{"formula": "TaLaO4", "sg": "Cmc2_1, #36", "case": "point defect Rh_Ta, 12.5% Rh", "xc": "r²SCAN+rVV10", "total magnetic moment per cell [μ_B]": 2, "largest atomic spin magnetic moment [μ_B]": 0.933}
{"formula": "InTeS", "sg": "Cmcm", "case": "Bi substituting for Te, 1 in 12", "xc": "r²SCAN+D4+SOC", "remark": "doubtful: it includes the strain energy of another functional's geometry", "substitutional energy [eV]": 0.38}
{"formula": "LiVF6", "sg": "C2/m", "case": "neutral Li vacancy, 32-atom cell", "xc": "r²SCAN+D3(BJ)-ATM", "largest atomic spin magnetic moment [μ_B]": 0.097}
{"formula": "HfCoFeSi2", "sg": "I-4m2, #119", "xc": "PET-OMat-S (machine-learned potential)", "V/N [Å³ per atom]": 13.5}
{"formula": "Ru2LaB2(010) surface", "sg": "Fddd, #70", "case": "6.8 Å film", "xc": "r2SCAN meta-GGA", "E_surf [J/m²]": 2.04}
{"formula": "CrB-type VB(100) surface", "sg": "Cmcm, #63", "case": "4.5 Å film", "xc": "HSE06 hybrid DFT", "remark": "doubtful: it includes the strain energy of another functional's geometry", "E_surf [J/m²]": 4.77}
{"formula": "AlMg2NaS4(100) surface", "sg": "I-42m, #121", "case": "15.0 Å film", "xc": "DFT (PBEsol)", "E_surf [J/m²]": 0.74}
{"formula": "MgTeMoO6", "case": "ultrathin sheet", "xc": "r2SCAN meta-GGA", "electron affinity (EA) [eV]": 4.74}
{"formula": "Al2Ga6N3As5", "sg": "P1, #1", "case": "point defect O_N (site 2 of 3), 1 in 6", "xc": "r2SCAN meta-GGA", "remark": "doubtful", "total magnetic moment per cell [μ_B]": 0.177, "largest atomic spin magnetic moment [μ_B]": 0.008}
{"formula": "AgPt3", "sg": "C2/m, #12", "case": "neutral point defect Pt_Ag, 36-atom cell, Ag-rich", "xc": "HSE06 hybrid DFT", "remark": "doubtful: it includes the strain energy of another functional's geometry", "formation energy E_f [eV]": 0.25}
{"formula": "In5AsSb4", "sg": "R-3m, #166", "xc": "DFT (PBEsol)", "lattice parameter along the a axis [Å]": 4.180, "cell parameter along the c axis [Å]": 52.48, "theoretical density [g/cm³]": 7.128, "mean nearest-neighbour distance [Å]": 2.951, "shortest interatomic contact [Å]": 2.853}
{"formula": "UAs", "sg": "Fm-3m", "xc": "r²SCAN+SOC", "remark": "doubtful: the cells may be in different spin or electronic states, so their differences needn't come from the stated change", "net spin moment [μ_B/atom]": 1.16}
{"formula": "TaTe3", "sg": "P2_1/m, #11", "xc": "PET-MAD-S 1.6+D3(BJ) (machine-learned potential)", "heat of formation [eV per atom]": -0.35}
{"formula": "In3B2PAs4", "sg": "Imm2, #44", "xc": "r²SCAN+SOC", "remark": "doubtful: it includes the strain energy of another functional's geometry", "heat of formation [eV per atom]": 0.04}
{"formula": "Mg3S2Se(010) surface", "sg": "Cc, #9", "case": "12.2 Å film", "xc": "r2SCAN meta-GGA", "E_surf [J/m²]": 0.60}
{"formula": "Tl2Cd3Sb3", "sg": "P-1, #2", "case": "point defect Ga_Cd (3-fold site), 1 in 12", "xc": "TM", "remark": "doubtful: it includes the strain energy of another functional's geometry", "substitutional energy [eV]": 0.35}
{"formula": "AlGaInP3", "sg": "Pm, #6", "case": "neutral point defect In_Al (site 2 of 2), 24-atom cell, from the pure elements", "xc": "r²SCAN+SOC", "formation energy E_f [eV]": 0.77}
{"formula": "RbPS3(110) surface", "sg": "Immm, #71", "case": "5.4 Å film", "xc": "r2SCAN meta-GGA", "calculated min. direct gap [eV]": 2.414}
{"formula": "SnCrO2", "sg": "R-3m, #166", "case": "point defect N_O, 1 in 14", "xc": "PBEsol+DMFT", "maximum PM-phase persistent d-shell moment [μ_B]": 2.937, "maximum instantaneous local moment of a d shell [μ_B]": 3.096}
{"formula": "SnPdAg4", "sg": "C2, #5", "xc": "PET-MAD-S 1.6 (machine-learned potential)", "Hill-averaged shear modulus G_H [GPa]": 25.62, "Hill Young's modulus E_H [GPa]": 70.58, "frequency of the highest optical mode at Γ in the computed cell [cm^-1]": 167.3, "mixing enthalpy with respect to R32 Pd5Sn and R32 Ag5Sn [meV atom⁻¹]": -6.060, "isotropic Poisson ratio (VRH)": 0.378, "polycrystalline P-wave velocity [km s⁻¹]": 3.563}
{"formula": "Cu3AsS4", "sg": "P-43m", "case": "Pd substituting for As, 1 in 4", "xc": "optB88-vdW", "DOS near E_F (about ±0.4 eV) [states/eV per atom]": 0.483}
{"formula": "Al3AgSc4", "sg": "Pmmm, #47", "xc": "DFT-LDA", "DOS near E_F (about ±0.4 eV) [states/eV per atom]": 0.709}
{"formula": "Tl2KF7", "sg": "Cmmm, #65", "xc": "vdW-DF2", "electron effective mass m* [m_e]": 0.41}
{"formula": "A15 Cr3Si", "xc": "r²SCAN-L", "DOS near E_F (about ±0.4 eV) [states/eV per atom]": 0.692}
{"formula": "AgPtZr4(110) surface", "sg": "P4/mmm, #123", "case": "9.4 Å film", "xc": "r2SCAN meta-GGA", "DOS near E_F (about ±0.2 eV) [states/eV per atom]": 1.013}
{"formula": "SnGe11", "sg": "P1, #1", "xc": "optB86b-vdW", "DOS near E_F (about ±0.4 eV) [states/eV per atom]": 0.051}
{"formula": "Hf2VSe2S4", "sg": "C2/m, #12", "xc": "DFT-LDA", "remark": "doubtful: it includes the strain energy of another functional's geometry", "mixing enthalpy with respect to P-31m VHf2Se6 and P-31m VHf2S6 [meV atom⁻¹]": 1.961}
{"formula": "GaMnMoC", "sg": "P6_3mc, #186", "case": "neutral point defect Mo_Ga, 32-atom cell, from the pure elements", "xc": "r2SCAN meta-GGA", "formation energy E_f [eV]": 1.81}
{"formula": "NiV(110) surface", "sg": "P4/mmm, #123", "case": "5.3 Å film", "xc": "DFT-LDA", "workfunction [eV]": 4.60}
{"formula": "Re2Mo3S10", "sg": "Cm, #8", "xc": "r²SCAN+D3(BJ)", "lattice parameter along the a axis [Å]": 17.80, "lattice constant b [Å]": 3.150, "cell parameter along the c axis [Å]": 9.614, "theoretical density [g/cm³]": 6.089, "mean nearest-neighbour distance [Å]": 2.380, "lattice parameter β (conventional cell) [°]": 96.97}
{"formula": "Al4CoRh3", "sg": "P4/mmm, #123", "case": "neutral point defect V_Al (8-fold site), 32-atom cell", "xc": "HSEsol", "DOS near E_F (about ±0.4 eV) [states/eV per atom]": 0.178, "DOS spin polarization near E_F [%]": 12.35, "total magnetic moment per cell [μ_B]": 2.578, "largest atomic spin magnetic moment [μ_B]": 1.176}
{"formula": "Sn2Cu4Be2PS7", "sg": "Ima2, #46", "case": "middle pair", "xc": "DFT (PBEsol)", "remark": "doubtful", "defect pairing energy (negative when pairing is favourable) [eV]": -0.125}